DFT results

compound; system; method; remark; C 1s binding energy (referenced to the vacuum level of the adsorbate-free surface, calibrated to one measured line) [eV]
α-cristobalite SiO2(101) with 4.9 Q³ silanols/nm²; "C atom (in C10H23MoN3; bonded to N and 3 C; one of 2 alike) of the adsorbed product of the step O-Mo(NtBu)2(NMe2)* + O → O-Mo(NtBu)2(NMeCH2)* + OH (earlier: Mo(NtBu)2(NMe2)2 binds at O-H and loses NMe2 as HNMe2), θ = 0.61 nm⁻²"; HSE06 ΔSCF on r²SCAN+rVV10 geometries; "its lab check passed, but had no case like this; the product may have lower forms"; 291.22